DFT results

K2HfWO6 (Fm-3m) / HSE06 (remark: doubtful) / harmonic mean of the directional hole effective masses: 1.472 m_e
tetragonal Hf3Co (P4/mmm) / PBEsol / Fermi velocity averaged over the Fermi surface: 3.102 10⁵ m/s
In2Al2PSb3 (R3m) / r2SCAN / E_form: -0.28 eV per atom
cubic CoMn7 (Fm-3m) / HSE06 (remark: doubtful) / bulk modulus K: 47 GPa
tetragonal ScRhAu2 (P4/mmm), +3% [110] uniaxial strain, lateral dimensions fixed / PBEsol / min. optical phonon freq. at Γ (imag. as negative): 93.10 cm^-1
monoclinic PbSi4C3Ge2 (Cm) / r²SCAN+rVV10 / mean atomic volume: 15.2 Å^3/atom
tetragonal ZnZrBi (P4/nmm) / r²SCAN+SOC / D(E) averaged from about 0.4 eV below to about 0.4 eV above EF: 0.460 states/eV per atom
CsCl-type iron monosilicide, under biaxial strain of +3% in the (001) plane / MVS (remark: doubtful) / Fermi velocity averaged over the Fermi surface: 1.680 10⁵ m/s